rev-vdW-DF2 predicts that the step in which adsorbed Rh(CH₂CHCH₂)₃ and adsorbed H react to give adsorbed Rh(CH₂CHCH₂)₂ and adsorbed CH₃CHCH₂ on Rh(111) (remark: this method missed its lab check; only an estimate, as no saddle converged) has an activation barrier from the separately adsorbed reactants of 0.48 eV. optB88-vdW//rev-vdW-DF2 gives cyclo[C(CC)CCHCCHCH](ads) + O(ads) → cyclo[C(CC)CCCCHCH](ads) + OH(ads) on Ru(101̄1) (remark: the same calculation in rev-vdW-DF2 missed its lab check) an activation barrier from the separately adsorbed reactants of 1.64 eV.